Calculated properties

| formula | symmetry | case | theory | volume [A^3/atom] |
|---|---|---|---|---|
| SnSi2 | No. 139 | - | GFN1-xTB (tight binding) | 16.7 |
| ZrTi2O6 | No. 5 | -0.75% equibiaxial strain in (100) | PBEsol | 20.7 |